Computed values

* OH-terminated amorphous SiO$_{2}$ (4.1 OH nm⁻²), reaction O-H* + HfCl4 → O-HfCl3* + HCl at a full inhibitor layer of butyl(dimethylamino)dimethylsilane (bound by SiMe2(nBu)(NMe2) + H* → SiC6H15* + C2H7N; 2.1 per nm²), 1.45 nm² of surface per supercell: ωB97M-V//r2SCAN+rVV10 (remark: not checked against measurements; one patch of a glass that a learned potential made; the separated products may be too high; the slab has a lower form) ΔE$_{rxn}$ (separated reactants → separated products) -0.07 eV
* surface reaction cyclo[CH$_{2}$CH$_{2}$CH$_{2}$CH$_{2}$CH$_{2}$CH$_{2}$CHCH](ads) → cyclo[CH$_{2}$CH$_{2}$CH$_{2}$CHCH$_{2}$CH$_{2}$CHCH](ads) + H(ads) on Ru(0001): r2SCAN+rVV10//rev-vdW-DF2 (remark: not checked against measurements) reaction energy for separately adsorbed reactants and products -0.19 eV